Relaxed structures from a DFT study of interstitial C near the interface of nitrided SiO2 on the polar faces of 4H-SiC

They can include metastable forms and reference structures, such as a clean host or a free molecule. Learned potentials proposed many of the starting structures, and made any amorphous part.

A periodic cell (C167H6N26O124Si244, charge +1, net moment 1 μB), relaxed in HSE06:
567
Lattice="10.6704 11.089 0 -11.524 11.089 0 -0.4669 -0.38 26.8402" pbc="T T T"
C -3.523 11.779 0.521
C 7.572 11.788 0.559
C 3.305 7.28 0.698
C 0.224 7.922 0.675
C -9.482 13.144 0.731
C 1.613 13.142 0.716
C 2.869 18.377 0.703
C -0.21 19.036 0.693
C -0.958 2.935 0.818
C -4.752 6.512 0.763
N -0.507 10.927 0.839
C -1.382 14.021 0.784
C -5.174 17.603 0.762
C 1.228 5.046 0.879
N -2.712 8.778 0.903
N 8.387 8.791 0.906
N -5.682 9.561 0.893
N 5.422 9.56 0.888
N 2.478 10.232 0.948
N -6.508 12.46 0.94
N 4.59 12.461 0.945
C 0.795 16.145 0.88
N -0.967 22.059 0.922
N -1.841 5.816 1.028
N -8.633 10.247 0.972
N -4.42 14.696 0.974
N 6.676 14.694 0.993
N -7.317 15.366 0.998
N 3.774 15.369 0.994
N -2.263 16.923 1.008
Si -1.746 12.178 1.221
Si -6.063 7.848 1.301
Si 5.039 7.85 1.298
Si 2.01 8.535 1.336
Si -1.026 9.261 1.278
Si -3.983 9.999 1.258
Si 7.116 10.01 1.27
Si 1.177 11.391 1.341
Si 9.312 12.222 1.325
Si -4.835 12.985 1.327
Si 1.576 19.637 1.348
Si -1.466 20.379 1.312
Si 0.775 3.324 1.44
Si -2.314 4.13 1.449
Si 2.956 5.51 1.438
Si -3.043 7.068 1.416
Si -6.946 10.753 1.386
Si 4.157 10.75 1.376
Si -9.935 11.411 1.379
Si 6.264 12.989 1.366
Si -7.755 13.673 1.38
Si 3.342 13.673 1.374
Si 0.346 14.415 1.426
Si -2.737 15.24 1.4
Si -5.673 15.865 1.449
Si 2.527 16.602 1.439
Si -3.467 18.174 1.409
Si -0.149 6.234 1.474
Si 5.422 15.863 1.451
Si -0.576 17.341 1.478
C -1.769 12.149 3.09
C -6.1 7.77 3.214
C 5.003 7.77 3.211
C 2.007 8.483 3.232
C -0.947 9.211 3.195
C -3.958 10.024 3.198
C 7.139 10.033 3.196
C 1.174 11.446 3.236
C 9.264 12.222 3.228
C -4.782 12.944 3.232
C 1.573 19.586 3.245
C -1.39 20.33 3.224
C 0.757 3.326 3.306
C -2.261 4.084 3.314
C 2.892 5.557 3.306
C -0.108 6.272 3.324
C -3.113 7.051 3.29
C -6.936 10.737 3.276
C 4.156 10.727 3.26
C -9.935 11.466 3.268
C 6.289 12.945 3.255
C -7.793 13.674 3.276
C 3.289 13.676 3.269
C 0.318 14.415 3.301
C -2.684 15.191 3.277
C -5.66 15.915 3.321
C 5.432 15.916 3.315
C 2.457 16.65 3.307
C -0.543 17.375 3.332
C -3.537 18.153 3.283
Si -3.014 13.4 3.627
Si -2.233 10.446 3.812
Si -0.099 12.667 3.85
Si 0.306 1.601 3.897
Si 2.461 3.825 3.922
Si -0.543 4.55 3.93
Si -3.538 5.323 3.931
Si 4.586 6.065 3.916
Si 1.598 6.777 3.914
Si -1.396 7.517 3.903
Si -4.394 8.291 3.869
Si 6.704 8.309 3.866
Si -7.379 9.006 3.877
Si 3.719 9.002 3.87
Si 0.738 9.721 3.866
Si 8.845 10.49 3.857
Si -5.224 11.238 3.893
Si 5.858 11.232 3.887
Si 2.874 11.949 3.889
Si -8.228 11.957 3.907
Si 7.984 13.44 3.901
Si -6.081 14.176 3.905
Si 5.002 14.177 3.906
Si 2.028 14.914 3.917
Si -0.978 15.648 3.926
Si -3.967 16.435 3.919
Si 4.159 17.149 3.915
Si 1.169 17.876 3.917
Si -1.829 18.634 3.913
Si 0.302 20.828 3.886
C -2.733 13.109 5.406
C -2.229 10.363 5.733
C 0.301 1.604 5.788
C 2.429 3.84 5.806
C -0.552 4.555 5.808
C -3.547 5.321 5.809
C 4.566 6.079 5.802
C 1.586 6.784 5.803
C -1.402 7.492 5.79
C -4.407 8.28 5.776
C 6.68 8.329 5.774
C -7.384 9.005 5.784
C 3.711 9.007 5.777
C 0.738 9.716 5.768
C 8.838 10.487 5.762
C 5.85 11.242 5.787
C -5.234 11.25 5.812
C -8.234 11.963 5.802
C 2.881 11.957 5.784
C -0.074 12.66 5.757
C 7.982 13.441 5.792
C -6.145 14.212 5.802
C 4.998 14.187 5.793
C 2.003 14.92 5.799
C -1.007 15.666 5.814
C -4.019 16.538 5.801
C 4.146 17.151 5.8
C 1.16 17.883 5.806
C -1.838 18.643 5.801
C 0.303 20.827 5.783
C -3.5 13.834 6.171
Si 0.724 3.33 6.416
Si -2.269 4.082 6.41
Si 2.868 5.566 6.422
Si -0.124 6.279 6.413
Si -3.12 7.041 6.419
Si -6.106 7.779 6.425
Si 4.991 7.799 6.423
Si 2.017 8.502 6.423
Si -0.95 9.182 6.41
Si -3.96 9.985 6.415
Si 7.126 10.027 6.412
Si -6.966 10.722 6.43
Si 4.152 10.729 6.414
Si 1.199 11.429 6.394
Si -9.946 11.458 6.409
Si -1.675 11.978 6.393
Si 9.261 12.203 6.4
Si 6.275 12.958 6.42
Si -7.844 13.697 6.426
Si 3.296 13.689 6.41
Si 0.292 14.413 6.407
Si -5.697 15.948 6.435
Si 5.419 15.913 6.425
Si 2.444 16.649 6.418
Si -0.552 17.416 6.418
Si -3.563 18.226 6.428
Si 1.58 19.605 6.431
Si -1.404 20.361 6.42
Si -2.726 15.458 6.509
Si -5.046 12.941 6.59
C -1.851 12.188 8.241
C -1.412 1.108 8.278
C 0.728 3.337 8.296
C -2.276 4.091 8.281
C -5.257 4.823 8.311
C 2.874 5.564 8.299
C -0.135 6.304 8.288
C -3.12 7.044 8.31
C -6.11 7.777 8.313
C 4.989 7.784 8.313
C -9.096 8.512 8.326
C 2.005 8.509 8.32
C -0.977 9.249 8.302
C -3.974 9.99 8.303
C 7.122 10.007 8.305
C -6.969 10.726 8.326
C 4.137 10.729 8.309
C 1.155 11.448 8.272
C -9.945 11.455 8.288
C 6.273 12.958 8.307
C -7.806 13.694 8.306
C 3.299 13.693 8.286
C 0.298 14.424 8.282
C -2.707 15.225 8.34
C -5.684 15.919 8.32
C 2.444 16.651 8.294
C -0.566 17.408 8.293
C -3.548 18.157 8.322
C -1.408 20.357 8.313
C -4.878 12.943 8.419
Si -1.012 2.841 8.87
Si -3.972 3.597 8.937
Si 1.159 5.095 8.895
Si -1.833 5.803 8.933
Si -4.83 6.546 8.945
Si -2.687 8.765 8.94
Si 5.418 9.502 8.95
Si -11.646 10.99 8.943
Si -0.541 10.972 8.935
Si -3.554 11.706 8.946
Si 7.554 11.728 8.938
Si 4.566 12.458 8.937
Si -9.505 13.169 8.899
Si 1.604 13.165 8.881
Si -1.437 13.933 8.851
Si 3.711 15.417 8.948
Si 0.731 16.189 8.889
Si 4.132 4.33 8.962
Si 6.267 6.561 8.955
Si -7.815 7.278 8.96
Si 3.286 7.28 8.961
Si 0.294 8.014 8.955
Si 8.408 8.793 8.951
Si -5.686 9.491 8.955
Si -8.679 10.233 8.966
Si 2.43 10.232 8.955
Si -6.58 12.444 9.007
Si -4.416 14.7 8.977
Si -2.254 16.939 8.977
Si -0.138 19.121 8.96
C -1.02 2.839 10.716
C 1.61 13.157 10.738
C -1.452 13.923 10.699
C 0.729 16.199 10.746
C -3.966 3.602 10.828
C 1.161 5.11 10.753
C -1.83 5.803 10.832
C -4.828 6.547 10.837
C -2.688 8.781 10.829
C 8.409 8.789 10.84
C 5.408 9.488 10.847
C -11.639 10.997 10.844
C -0.543 10.994 10.831
C -3.542 11.724 10.833
C 7.555 11.729 10.831
C 4.559 12.458 10.829
C -9.488 13.158 10.756
C -5.254 17.639 10.847
C -7.825 7.271 10.863
C 3.275 7.272 10.864
C 0.275 8.018 10.858
C -5.692 9.486 10.851
C -8.684 10.229 10.874
C 2.418 10.231 10.861
C -6.558 12.453 10.877
C -4.397 14.695 10.853
C -7.384 15.419 10.867
C 3.713 15.419 10.852
C -2.257 16.906 10.858
C -0.154 19.111 10.864
Si 0.723 3.339 11.149
Si 0.296 14.424 11.135
Si -1.396 1.149 11.44
Si -2.239 4.067 11.438
Si -3.113 7.049 11.434
Si -1.822 12.235 11.435
Si 6.265 12.968 11.439
Si -2.663 15.158 11.445
Si -5.239 4.824 11.477
Si 2.836 5.545 11.498
Si -0.127 6.277 11.491
Si -6.118 7.751 11.496
Si 4.979 7.758 11.499
Si -9.119 8.495 11.493
Si 1.979 8.498 11.486
Si -0.985 9.28 11.473
Si -3.985 9.999 11.457
Si 7.112 10.009 11.458
Si -6.971 10.72 11.483
Si 4.134 10.731 11.46
Si -9.943 11.487 11.514
Si 1.158 11.486 11.499
Si -4.837 12.963 11.453
Si -7.838 13.696 11.487
Si 3.27 13.692 11.457
Si -5.67 15.92 11.496
Si 2.411 16.63 11.49
Si -0.549 17.372 11.501
Si -3.543 18.151 11.451
Si -1.412 20.377 11.483
C 0.726 3.333 12.871
C 0.295 14.42 12.858
C -1.378 1.176 13.335
C -3.105 7.063 13.294
C -3.996 10.012 13.338
C 7.101 10.016 13.34
C 4.129 10.717 13.346
C -1.804 12.263 13.328
C -4.848 12.977 13.316
C 6.248 12.979 13.304
C -3.534 18.156 13.309
C -2.202 4.054 13.352
C -5.199 4.835 13.388
C 2.816 5.507 13.431
C -0.136 6.256 13.439
C -6.136 7.722 13.413
C 4.96 7.727 13.417
C -9.136 8.485 13.374
C 1.959 8.489 13.366
C -0.993 9.317 13.377
C -6.969 10.711 13.365
C -7.848 13.709 13.386
C 3.252 13.705 13.361
C -2.626 15.142 13.356
C -5.626 15.927 13.403
C 2.389 16.592 13.424
C -0.56 17.344 13.446
C -1.419 20.407 13.389
C -9.94 11.51 13.498
C 1.157 11.509 13.481
Si 0.348 1.846 13.895
Si -2.7 2.363 13.922
Si 2.198 3.743 13.893
Si -0.384 4.387 13.896
Si -3.439 5.336 13.918
Si -7.421 8.981 13.934
Si 3.674 8.989 13.926
Si -2.302 10.557 13.938
Si 8.794 10.561 13.946
Si 5.819 11.257 13.942
Si -0.076 12.932 13.884
Si -3.123 13.449 13.925
Si 1.775 14.826 13.873
Si -0.805 15.473 13.895
Si -3.864 16.426 13.927
Si -1.427 7.587 13.951
Si -4.405 8.266 13.966
Si 6.69 8.274 13.974
Si -5.276 11.252 13.951
Si -8.198 11.982 14.016
Si 2.9 11.982 13.997
Si -6.11 14.222 13.999
Si 4.985 14.221 13.985
Si -1.852 18.678 13.962
Si -6.553 5.962 14.053
Si 4.542 5.967 14.063
Si 1.557 6.739 14.082
Si -10.385 9.745 14.072
Si 0.71 9.748 14.061
Si 1.134 17.823 14.087
C 0.72 3.305 15.184
C 0.302 14.388 15.172
H -4.391 8.264 15.445
O -3.14 5.462 15.528
H 6.701 8.276 15.453
O 3.473 8.952 15.545
O -3.56 16.545 15.536
O -2.72 2.197 15.558
O -7.615 8.935 15.553
O -2.552 10.744 15.569
O 8.538 10.748 15.577
O -7.886 12.064 15.635
O 3.204 12.066 15.618
O -3.135 13.281 15.561
O 4.542 5.677 15.7
N -1.599 7.787 15.661
N -5.227 11.507 15.689
N 5.863 11.509 15.681
N 4.936 14.199 15.743
O 4.116 16.765 15.69
N -2.02 18.87 15.671
N 0.725 9.436 15.803
N -6.151 14.199 15.756
N 0.308 20.515 15.813
N 1.625 6.808 15.856
N 1.203 17.885 15.861
Si -3.605 11.847 16.188
Si 7.483 11.853 16.187
H 0.701 3.278 16.271
Si -8.971 8.437 16.29
Si 2.119 8.45 16.283
Si -6.469 12.562 16.296
Si 4.619 12.562 16.284
H 0.29 14.358 16.259
Si -2.11 6.33 16.424
Si -2.529 17.411 16.432
O -0.739 5.456 16.687
Si -0.627 8.785 16.689
Si -6.512 15.59 16.74
Si 4.583 15.588 16.73
O -1.158 16.535 16.691
Si -1.045 19.867 16.699
Si 0.605 6.269 17.172
Si 0.185 17.348 17.179
O -4.969 5.176 17.698
O -2.875 6.777 17.743
O 0.023 7.694 17.712
O -5.398 16.271 17.71
O -0.399 18.773 17.72
O -8.517 8.432 17.816
O 2.572 8.452 17.809
O -1.325 9.705 17.819
O -3.609 11.953 17.764
O 7.475 11.967 17.764
O -7.6 15.025 17.841
O 3.499 15.026 17.838
O -3.291 17.853 17.754
O -1.737 20.793 17.826
O -6.619 12.613 17.91
O 4.469 12.611 17.898
Si -4.216 6.343 18.519
Si -4.639 17.438 18.526
O 1.155 5.666 18.595
O 0.731 16.749 18.606
O -5.136 7.663 18.7
O 5.976 7.678 18.692
O 0.28 0.668 18.835
O -0.133 11.746 18.816
Si -7.527 13.681 18.757
Si 3.572 13.68 18.753
O -9.007 13.079 18.962
O 2.09 13.085 18.964
Si -1.075 10.482 19.209
Si 10.016 10.483 19.218
O -5.054 10.325 19.313
O 6.026 10.341 19.311
Si -3.897 11.464 19.266
Si 7.192 11.471 19.265
Si -8.633 8.86 19.352
Si 2.467 8.862 19.351
O -9.031 10.424 19.373
O 2.083 10.43 19.391
Si -9.801 11.835 19.571
Si 1.3 11.836 19.569
Si -5.562 8.831 19.738
Si 5.538 8.84 19.732
O 8.57 10.836 19.767
O -2.51 10.854 19.777
O -3.644 5.795 19.919
O -4.078 16.899 19.934
Si 0.688 6.378 20.019
O -7.152 8.78 19.976
O 3.949 8.767 19.97
Si 0.259 17.467 20.025
O -0.946 6.204 20.121
O 1.431 7.839 20.078
O -4.118 12.81 20.126
O 6.99 12.812 20.137
O -1.375 17.294 20.124
O 1.001 18.93 20.084
O -6.906 13.89 20.224
O 4.201 13.878 20.218
O -0.369 9.824 20.55
O -0.806 20.921 20.566
Si -2.284 5.505 20.745
Si -2.712 16.593 20.747
O -2.597 14.965 20.839
O -2.164 3.879 20.859
O -4.891 8.448 21.148
O 6.217 8.465 21.14
O -10.096 11.963 21.171
O 0.985 11.969 21.165
Si -3.177 2.701 21.335
Si -3.603 13.784 21.321
O 1.206 5.663 21.383
O 0.773 16.759 21.394
Si -6.39 13.695 21.737
Si 4.706 13.702 21.738
Si -10.884 10.693 21.831
Si 0.216 10.685 21.82
O -4.97 14.459 21.89
O 6.124 14.472 21.888
O -3.485 10.404 22.144
O -6.086 12.152 22.149
O -2.527 6.117 22.212
O 7.632 10.406 22.16
O 5.02 12.168 22.174
O -2.944 17.183 22.224
O -2.459 1.831 22.5
Si -4.483 9.198 22.5
Si 6.624 9.202 22.498
O -2.871 12.912 22.476
O 3.569 14.217 22.747
O -0.56 0.073 22.779
O -9.838 9.924 22.803
O 1.272 9.927 22.788
O -0.993 11.13 22.768
O -7.515 14.197 22.765
Si 1.306 5.766 22.986
Si -2.549 11.407 22.979
Si 8.551 11.418 23.003
Si 0.878 16.873 22.997
O -5.76 9.814 23.266
O 5.349 9.818 23.265
O -3.749 8.15 23.438
O 7.348 8.139 23.427
O 1.852 4.356 23.519
Si -3.355 6.6 23.487
O 2.35 6.903 23.456
Si -6.236 11.325 23.53
Si 4.873 11.327 23.546
O 1.417 15.461 23.536
Si -3.782 17.68 23.488
O 1.931 18.005 23.458
O -4.686 5.701 23.687
O -0.082 6.093 23.735
O -5.111 16.78 23.689
O -0.504 17.217 23.749
O -7.792 11.302 23.875
O 3.315 11.296 23.882
Si 3.199 3.657 24.035
Si 2.77 14.756 24.029
Si -9.057 10.359 24.159
Si 2.046 10.356 24.151
O -2.905 11.098 24.546
O 8.199 11.101 24.569
O -6.503 7.318 24.699
O 4.593 7.313 24.686
O 4.202 4.68 24.782
Si -5.796 5.864 24.836
Si 5.3 5.86 24.834
O -2.439 6.533 24.798
Si -8.098 7.525 24.798
Si 2.998 7.517 24.79
O -5.381 11.97 24.769
O 5.723 11.956 24.795
O 3.778 15.774 24.778
O -2.872 17.627 24.805
O 2.56 9.046 24.919
O -8.532 9.055 24.93
Si -0.957 6.036 25.092
O -9.999 11.225 25.139
O 1.1 11.225 25.125
O -8.868 13.632 25.078
O 2.235 13.631 25.064
Si -1.386 17.145 25.1
O -0.038 2.163 25.235
O -0.458 13.256 25.207
O -3.233 13.45 25.343
O -2.811 2.359 25.369
O -1.112 4.464 25.486
Si -3.917 11.954 25.486
Si 7.186 11.95 25.519
O -1.531 15.563 25.471
Si 1.44 1.655 25.691
Si 1.018 12.746 25.673
Si -1.351 2.906 25.839
Si -1.77 14.003 25.807
O 2.557 6.709 26.137
O -0.271 7.118 26.127
O 2.121 17.807 26.141
O -0.714 18.229 26.143
O -4.982 5.868 26.226
O -5.411 16.955 26.225
H 0.801 4.67 26.63
H 0.367 15.775 26.631
